{"formula": "V_O defect in amorphous In-Mg oxide, In/Mg = 5/1", "case": "average of 3 O sites with 4 nearest-neighbor In", "xc": "DFT-HSE06", "remark": "a learned potential made the glass; not checked against measurements; the RPA puts such levels lower in energy; leaves out sites that trap nothing; some of its traps are shallow in r2SCAN, and may ionise in a larger cell", "transition level below conduction band (+2/0, with both charges kept at one site) [eV]": -0.50}
{"formula": "interstitial H in amorphous In2O3 (in cells of 150 atoms)", "case": "sample average", "xc": "HISS", "remark": "a learned potential made the glass; not checked against measurements; some of its traps are shallow in r2SCAN, and may ionise in a larger cell", "transition level below conduction band (+1/-1, between each charge's most stable site) [eV]": -0.85}
{"formula": "molybdenite (MoS₂)", "sg": "P6₃/mmc", "case": "Cuᵢ defect", "xc": "DD-RSH-CAM", "remark": "a lower state may be missing; less sure for a partly filled d or f shell; this method missed its lab check", "transition level below conduction band (+1/0) [eV]": 0.17}
{"formula": "one N atom replacing one O atom in amorphous In-Ga-Zn oxide (In:Ga:Zn atomic ratio 4:1:1)", "case": "mean of 3 replaced O sites, each bonded to 3 In", "xc": "DFT-HSE06", "remark": "a learned potential made the glass; not checked against measurements, and a related check on crystals missed; the RPA puts such levels lower in energy", "transition level below conduction band (+1/-1) [eV]": 0.37}
{"formula": "monoclinic HfO2", "sg": "P21/c", "case": "interstitial Fe", "xc": "DFT-HSE06", "remark": "a lower state may be missing; less sure for a partly filled d or f shell; a charge may not be stable; the host's gap may be too narrow; this method missed its lab check", "transition level below conduction band (-1/-2) [eV]": 0.03}
{"formula": "tetragonal perovskite PbTiO₃", "case": "Mgᵢ defect", "xc": "DFT-HSE06", "remark": "a lower state may be missing; the host's gap is unsure; this method missed its lab check", "transition level below conduction band (+2/+1) [eV]": 0.44}
{"formula": "WO₃", "sg": "P2₁/c", "case": "Ru_W defect", "xc": "DFT-HSE06", "remark": "less sure for a partly filled d or f shell; a lower state may be missing; a charge may not be stable; the host's gap is unsure", "transition level below conduction band (-2/-3) [eV]": 0.37}
{"formula": "interstitial O in amorphous In-Ga-Zn oxide (In:Ga:Zn = 5:1:6)", "case": "at a site where it rests at charge 0 as a peroxide ion, with O bonded to Zn at 1.97 Å, Zn at 1.99 Å, and O bonded to In at 2.15 Å, In at 2.24 Å", "xc": "DFT-HSE06", "remark": "a learned potential made the glass; not checked against measurements, and a related check on crystals missed; the RPA puts such levels lower in energy; one site in one model; includes a lasting rearrangement of the glass", "transition level below conduction band (0/-2) [eV]": 0.61}
{"formula": "V_O in a-InGaZnO₄ (cooling rate 3 K/ps)", "case": "avg. over sites", "xc": "HSE06 (relaxed in HSE06)", "remark": "a learned potential made the glass; not checked against measurements; the RPA puts such levels lower in energy; leaves out sites that trap nothing, so probably too deep for the whole film; some of its traps are shallow in r2SCAN, and may ionise in a larger cell", "transition level below conduction band (+2/0) [eV]": -0.15, "transition level below conduction band (+2/0, after any downhill hop at each charge) [eV]": -0.23}
{"formula": "interstitial H in amorphous In-Sn-O with an In/Sn atomic ratio of 9/1", "case": "realization no. 6 of the 153-atom cell", "xc": "DD-PBE0", "remark": "a learned potential made the glass; not checked against measurements", "transition level below conduction band (+1/-1, between each charge's most stable site, counting only the hydride at -1) [eV]": -1.30, "transition level below conduction band (+1/-1, between each charge's most stable site) [eV]": -0.81}
{"formula": "interstitial O in amorphous In-Zn-O with an In/Zn atomic ratio of 1/3", "case": "where at net charge 0 the defect is a peroxide dumbbell, its two O ends bound to Zn at 1.98/2.04/2.42 Å and 1.98/2.04 Å respectively", "xc": "DFT-r2SCAN", "remark": "a learned potential made the glass; not checked against measurements, and a related check on crystals missed; the RPA puts such levels lower in energy; one site in one model; includes a lasting rearrangement of the glass", "transition level below conduction band (0/-2) [eV]": 0.44}
{"formula": "ζ-Nb₂O₅", "case": "Tiᵢ defect", "xc": "DD-RSH-CAM", "remark": "a lower state may be missing; less sure for a partly filled d or f shell; this method missed its lab check", "transition level below conduction band (+3/+2) [eV]": 0.56}